DFT results

Formula & Symmetry & Case & Theory & Result \\
\hline
Li2SrSnS4 & #121 & -1.2% uniaxial strain along [100] & CHGNet 0.3.0 (machine-learned potential) & energy relative to the unstrained cell 0.326 meV/atom; uniaxial stress, positive in tension -0.370 GPa \\
Cu4BiAs3S4 & #6 & +0.8% biaxial strain in the (001) plane & SevenNet-l3i5 (machine-learned potential) & energy relative to the unstrained cell 0.664 meV/atom; mean in-plane stress, positive in tension 0.635 GPa \\
InAlSb2 & #8 & +1.5% biaxial strain in the (010) plane & PBEsol & energy relative to the unstrained cell 4.150 meV/atom; mean in-plane stress, positive in tension 1.388 GPa \\
Pd5CdAs & #123 & -1.5% uniaxial strain along [001] & MACE-MPA-0 (machine-learned potential) & energy relative to the unstrained cell 1.350 meV/atom; uniaxial stress, positive in tension -1.718 GPa \\